Calculated properties

- rhombohedral BeCd4S4Se (R3m, rhombohedral): GGA-PBEsol lowest Γ-point phonon frequency excluding acoustic modes (imaginary reported as negative) 25.44 cm⁻¹
- MgBe2SeS2 (Cc), +2.4% uniaxial strain along [001]: SG4 lowest Γ-point phonon frequency excluding acoustic modes (imaginary reported as negative) 85.54 cm⁻¹
- rhombohedral ZnMnF6 (R-3, rhombohedral): GGA-PBEsol lowest Γ-point phonon frequency excluding acoustic modes (imaginary reported as negative) 116.3 cm⁻¹
- tetragonal TbSBr (P4/nmm, tetragonal): SevenNet-0 (machine-learned potential) lowest Γ-point phonon frequency excluding acoustic modes (imaginary reported as negative) -44.11 cm⁻¹
- monoclinic AgSn2Sb3 (Cc, monoclinic): PET-OMat-S (machine-learned potential) lowest Γ-point phonon frequency excluding acoustic modes (imaginary reported as negative) 17.72 cm⁻¹
- tetragonal CaNi2Sn2O7 (I4/mmm, tetragonal): HSE (remark: not the ground state) lowest Γ-point phonon frequency excluding acoustic modes (imaginary reported as negative) -118.6 cm⁻¹
- orthorhombic SnSi2O6 (Ima2, orthorhombic): rigid-ion Morse (force field) lowest Γ-point phonon frequency excluding acoustic modes (imaginary reported as negative) 29.40 cm⁻¹
- tetragonal Cd3IrAu2 (P4/mmm, tetragonal): r²SCAN lowest Γ-point phonon frequency excluding acoustic modes (imaginary reported as negative) 47.41 cm⁻¹
- SrCaMg4Zn2Sn2 (Amm2): r²SCAN lowest Γ-point phonon frequency excluding acoustic modes (imaginary reported as negative) 73.83 cm⁻¹
- monoclinic La2Zr2O7 (C2/m, monoclinic): r²SCAN lowest Γ-point phonon frequency excluding acoustic modes (imaginary reported as negative) 84.44 cm⁻¹, directionally averaged lattice thermal conductivity κL at 300 K 4.981 W m-1 K-1, isotopically pure lattice thermal conductivity κ_pure at 300 K, averaged over x, y and z 4.988 W m-1 K-1 [measured: La2Zr2O7 (pyrochlore, Fd-3m): thermal conductivity 1.6 W/(m K) (approximate)]
- rhombohedral NiTe (R-3m, rhombohedral), +2% strain along the [1-100] axis, no transverse cell relaxation: r²SCAN+D3(BJ) lowest Γ-point phonon frequency excluding acoustic modes (imaginary reported as negative) 78.22 cm⁻¹
- Li2BaGeO4 (I-42m): r²SCAN lowest Γ-point phonon frequency excluding acoustic modes (imaginary reported as negative) 128.5 cm⁻¹, average high-frequency dielectric constant 3.182, directionally averaged long-wavelength refractive index 1.784, birefringence Δn (ne − no) 0.020
- Föppl-structure LiO, +3% [0001]/[11-20] shear strain: r²SCAN lowest Γ-point phonon frequency excluding acoustic modes (imaginary reported as negative) 134.6 cm⁻¹, average high-frequency dielectric constant 2.879, directionally averaged long-wavelength refractive index 1.697
- MgCd3S3Se (P3m1), at 1 GPa: HSE lowest Γ-point phonon frequency excluding acoustic modes (imaginary reported as negative) 33.07 cm⁻¹
- tetragonal Ta3Mo2Rh (P4/mmm, tetragonal): PET-OMAD-S (machine-learned potential) lowest Γ-point phonon frequency excluding acoustic modes (imaginary reported as negative) 73.72 cm⁻¹
- Sr2Ru4Si2AsP (Amm2), -2% uniaxial strain along [010]: GGA-PBEsol lowest Γ-point phonon frequency excluding acoustic modes (imaginary reported as negative) 118.4 cm⁻¹
- orthorhombic RhCu3 (Cmmm, orthorhombic): GGA-PBEsol lowest Γ-point phonon frequency excluding acoustic modes (imaginary reported as negative) 93.15 cm⁻¹, total EPC strength λ 0.264, mean free path le of conduction electrons at 300 K 10.70 nm
- orthorhombic W2Co3Al (Cmmm, orthorhombic): GGA-PBEsol lowest Γ-point phonon frequency excluding acoustic modes (imaginary reported as negative) 69.68 cm⁻¹
- monoclinic Ti3Mo2WB6 (C2, monoclinic): r²SCAN lowest Γ-point phonon frequency excluding acoustic modes (imaginary reported as negative) 193.7 cm⁻¹
- rhombohedral ordered CdSe0.2Te0.8 (R3m, rhombohedral), -2% (0001) biaxial strain: Stillinger-Weber (force field) lowest Γ-point phonon frequency excluding acoustic modes (imaginary reported as negative) 30.92 cm⁻¹
- rhombohedral CaPdZnGa (R3m, rhombohedral): PET-OMAD-S (machine-learned potential) lowest Γ-point phonon frequency excluding acoustic modes (imaginary reported as negative) 77.40 cm⁻¹
- orthorhombic Y3GaInN5 (Imm2, orthorhombic): GGA-PBEsol lowest Γ-point phonon frequency excluding acoustic modes (imaginary reported as negative) -210.0 cm⁻¹
- HfRhPt (P63/mmc): GGA-PBEsol lowest Γ-point phonon frequency excluding acoustic modes (imaginary reported as negative) 42.68 cm⁻¹, phonon-limited basal-plane resistivity at 300 K 48.26 micro-ohm cm, phonon-limited electrical resistivity ρc at 300 K 38.89 micro-ohm cm, total EPC strength λ 0.518, mean free path le of conduction electrons at 300 K 4.163 nm
- CaLaNi (Cmcm): r²SCAN lowest Γ-point phonon frequency excluding acoustic modes (imaginary reported as negative) 47.48 cm⁻¹